First-principles data

Crystal  Symmetry  Case  Functional  Remark  Result
aqueous conversion of [Zr(C6H4NO2)(OH)3(H2O)] (distorted octahedral, singlet, ligand bound by 1 carboxyl O and 1 ring N) to [Zr(C6H4NO2)(OH)3] (trigonal bipyramidal, singlet, ligand bound by 1 carboxyl O and 1 ring N)  -  balanced by liquid water; ligand, in any protonation state: picolinate  r2SCAN-D4/SMD//B3LYP-D4 with no outer waters  not checked against measurements  standard Gibbs free energy change at 25 °C 21.4 kJ mol⁻¹
tungsten mononitride  Pm-3m  Ge incorporated on the N sublattice (Ge$_\text{N}$)  DFT-r2SCAN  not checked against measurements  defect formation energy of dissolved Ge, chemical potentials set by bulk Ge and N$_{2}$ 4.97 eV
Si(111), with one Cl on each top Si atom  -  surface Si atom (bonded to 2 Cl, and to 2 F of the adsorbate; 2.4 Å above the adsorbate-free surface's top heavy atom) beside reacted ClF3 (split into Cl (on Si), 2 × F (on Si) and Cl2FSi (with Cl2Si from the slab, with no bond to the surface)), coverage 0.87 per nm²  HSE06 ΔSCF on r2SCAN+rVV10 geometries  other products may be lower  binding energy E$_{b}$ of the silicon 2p3/2 level with respect to the vacuum level of the surface without adsorbates (calibrated to one measured line) 109.91 eV; Si 2p3/2 binding energy shift relative to the substrate peak 4.69 eV
amorphous In-Ga-Zn oxide (In:Ga:Zn = 1:4:1)  -  Ga atom (bonded to 4 O at 1.83 to 1.89 Å) (the lower in coupling of 2 such), defect-free, quenched sample 4  r2SCAN with semicore states  such values missed their lab check; a learned potential made the glass  nuclear quadrupole coupling constant C_Q of ⁷¹Ga 13.4 MHz
hydroxylated anatase TiO2(001), with 4.7 terminal OH per nm²  -  Ti atom (in HI2OTi; bonded to O and 2 I, and to 2 O of the surface) of the adsorbed product of the step O-TiI3* + H2O → O-TiI2(OH)* + HI (earlier: TiI4 binds at O-H and loses I as HI), coverage 0.78 per nm²  PBEsol ΔSCF on r2SCAN+rVV10 geometries  its lab check passed, but had no case like this; the real surface's full reconstruction is left out; the product may have lower forms; less sure for a transition metal in a compound  Ti 2p3/2 binding energy shift relative to the substrate peak -0.74 eV
hexagonal lanthana  -  N–Si defect pair (N$_\text{O}$–Si$_\text{La}$), charge +2, at a 4-fold site of O, C1 symmetry, local vibrational mode: the highest of 5, shared by the defect's N and Si  RPBE at r2SCAN's lattice  its lab check passed, but had no case like this  harmonic frequency ω 832 cm⁻¹
transition state for the gas-phase silylation reaction PtCl2(CO)2 + SiHCl3 → Pt(SiCl3)Cl(CO)2 + HCl  -  singlet path, step 2 of 2  ωB97X-D3(BJ)  -  H-Cl bond distance (bond that forms during the reaction) 1.61 Å; Mayer bond order of the H–Cl bond formed in the reaction 0.45
H$_{2}$* → 2 H* on the (110) facet of NiAl, Al/Ni-terminated and precovered with 7.5 I per nm²  -  0.94 nm² surface supercell  optB88-vdW//rev-vdW-DF2  the same calculation in rev-vdW-DF2 missed its lab check on clean surfaces' barriers; getting through the layer probably has a higher barrier  intrinsic activation energy of the surface step, from the adsorbed reactant 0.66 eV; activation barrier for the back reaction starting from separately adsorbed products 0.51 eV; E$_{TS}$ − E(gas-phase reactant) 0.59 eV; ΔE$_{a}$,app (covered − clean), with gas-phase reference states 0.31 eV
regular Si-O bond near the interface of HfO2/nitrided SiO2 on Si(001)  -  1.4 Å into the amorphous SiO2 from interface 2, the first interface of SiO2 with HfO2, total charge 0, reaction: among the atoms of Si-O + a free H atom, a step that breaks Hf-O and Hf-O and forms Hf-O, Hf-O, Hf-O and O-H  DFT-HSE06  one path at one site in one model; a more direct path may be much lower; the path may cross electronic states; may include a change elsewhere in the stack; not checked against measurements  E$_{a}$ (forward) 1.08 eV
c-indium(III) oxide  -  Mn incorporated on the In sublattice (Mn$_\text{In}$), C2-symmetric In site, charge +1, 3 unpaired electrons, free-carrier scattering excluded  r2SCAN + T-matrix and Boltzmann transport  this method missed its lab check on dopants that give free carriers; the defect's scattering is probably a little low; leaves out scattering by the defect's spin or reorientation  defect density required to reduce the lattice thermal conductivity by 10% at 300 K 1.4e+20 cm^-3
tetragonal (P42/nmc) Hf0.5Zr0.5O2 with Zn on 6.25% of the cation sites and W on 6.25% of the cation sites  -  stress-free, one quasi-random Hf14Zr14Zn2W2O64 cell  r2SCAN+rVV10  -  volume per cation site 33.45 Å^3
amorphous ternary oxide containing gallium and zinc in a mole ratio of 1 to 2  -  O atom (bonded to 2 Ga and 2 Zn; 2.69 Å from the defect) at an O vacancy (charge +2; the missing O was bonded to 1 Ga and 3 Zn; nearest metals Zn at 2.1 Å, Ga at 2.3 Å, Zn at 2.5 Å, Zn at 2.7 Å and Zn at 2.9 Å)  LAK on r2SCAN geometries  such values missed their lab check; a learned potential made the glass; includes a lasting rearrangement of the glass  ¹⁷O quadrupole coupling constant (C_Q) 1.69 MHz